Computed values

When Pt3Cd3SnSb (Pm) (+2% biaxial strain in the (100) plane, other dimensions held) is calculated with DFT-PBE (remark: doubtful), the density of states within about 0.2 eV of the Fermi energy is 0.301 states/eV per atom.

When Nb2TaRe (P2/m) is calculated with revPBE, the density of states within about 0.2 eV of the Fermi energy is 0.683 states/eV per atom and the Fermi velocity averaged over the Fermi surface is 5.718 10⁵ m/s.

We ran PBE+D3(BJ) on SnMoS4 (P-6m2) (at the lattice parameters of TiMoS4) and found that its density of states within about 0.2 eV of the Fermi energy is 0.156 states/eV per atom.

When SbAlNAs (P3m1) is calculated with DFT (LDA) (remark: doubtful), the density of states within about 0.2 eV of the Fermi energy is 0.120 states/eV per atom.

We ran DFT-r2SCAN on TiW2NbC4 (Pmm2) (at 5 GPa) and found that its density of states within about 0.2 eV of the Fermi energy is 0.529 states/eV per atom.

We ran WC on gamma′-Fe4N (Pm-3m) and found that its density of states within about 0.2 eV of the Fermi energy is 1.319 states/eV per atom, its spin polarization P close to the Fermi level is -34.41 % and its max. atomic spin moment ms is 2.869 μB. When Fe4N (Pm-3m) is measured, the ordered moment is 3 μB (for Fe, corner site).

When MnS (P63/mmc) (at 7.5 GPa) is calculated with DFT-PBE, the density of states within about 0.2 eV of the Fermi energy is 0.430 states/eV per atom and the max. atomic spin moment ms is 2.293 μB. In experiments on MnS (α, Fm-3m) at ambient pressure, the ordered moment is 5 μB (for Mn, 4.2 K).

When Hf4PtZn (C2/m) (at the lattice parameters of Hf4PtCd) is calculated with DFT-PBE, the density of states within about 0.2 eV of the Fermi energy is 0.647 states/eV per atom.

We ran WC on Fe2CoNi2 (I4mm) and found that its density of states within about 0.2 eV of the Fermi energy is 0.901 states/eV per atom, its spin polarization P close to the Fermi level is -52.44 % and its max. atomic spin moment ms is 2.471 μB.

We ran DFT-PBEsol on CsCl-type LiPd (Pm-3m) and found that its density of states within about 0.2 eV of the Fermi energy is 0.349 states/eV per atom and its Fermi velocity averaged over the Fermi surface is 7.355 10⁵ m/s.

We ran PW91 on Hf2ZrC3 (P-3m1) and found that its density of states within about 0.2 eV of the Fermi energy is 0.142 states/eV per atom.

We ran DFT-r2SCAN on WRe7 (Pmmm) and found that its density of states within about 0.2 eV of the Fermi energy is 0.736 states/eV per atom.

We ran DFT-PBEsol on TiTaAgCu2 (I4mm) and found that its density of states within about 0.2 eV of the Fermi energy is 0.965 states/eV per atom.

When ordered PtGe0.5Si0.5 (Pmn21) (+1.5% strain along the [010] axis, no transverse cell relaxation) is calculated with DFT-PBEsol, the density of states within about 0.2 eV of the Fermi energy is 0.238 states/eV per atom, the strain energy per atom is 2.500 meV/atom and the uniaxial stress (tension positive) is 3.429 GPa.

We ran DFT (LDA) on InBTeF4 (F-43m) (remark: doubtful) and found that its density of states within about 0.2 eV of the Fermi energy is 0.069 states/eV per atom.

When CuIn2GeO6 (P-6m2) (+2.4% biaxial strain parallel to (0001), zero out-of-plane strain) is calculated with DFT-r2SCAN, the density of states within about 0.2 eV of the Fermi energy is 0.075 states/eV per atom, the spin polarization P close to the Fermi level is -53.73 %, the max. atomic spin moment ms is 0.710 μB, the strain energy per atom is 14.64 meV/atom and the average in-plane stress (tensile positive) is 8.304 GPa.

When TiVAl2 (Pmmm) (at the lattice parameters of TiVSi2) is calculated with DFT-r2SCAN, the density of states within about 0.2 eV of the Fermi energy is 0.677 states/eV per atom and the Fermi velocity averaged over the Fermi surface is 3.996 10⁵ m/s.

When SnPtTe4 (P2/m) (+2.4% strain applied along the [010] axis) is calculated with LAK, the density of states within about 0.2 eV of the Fermi energy is 0.318 states/eV per atom.

We ran DFT-r2SCAN on CoNi4Cu5 (P-6m2) (biaxial ε∥ = -0.75%, (0001) plane) (remark: doubtful) and found that its density of states within about 0.2 eV of the Fermi energy is 1.055 states/eV per atom.

We ran DFT-r2SCAN on CSi7 (Amm2) (+2.4% biaxial strain in the (100) plane, other dimensions held) and found that its density of states within about 0.2 eV of the Fermi energy is 0.049 states/eV per atom and its average in-plane stress (tensile positive) is 6.166 GPa.

We ran SCAN on Mn2CoCuSb2 (R3m) and found that its density of states within about 0.2 eV of the Fermi energy is 0.322 states/eV per atom, its spin polarization P close to the Fermi level is 69.47 % and its max. atomic spin moment ms is 4.035 μB.

We ran optB88-vdW on Ta2NbMoC4 (Cm) (biaxial ε∥ = +0.8%, (001) plane) and found that its density of states within about 0.2 eV of the Fermi energy is 0.310 states/eV per atom.

We ran DFT-PBE on rutile VO2 (remark: doubtful) and found that its density of states within about 0.2 eV of the Fermi energy is 0.875 states/eV per atom.

When Hf2TiN3 (P-3m1) is calculated with vdW-DF-cx, the density of states within about 0.2 eV of the Fermi energy is 0.329 states/eV per atom.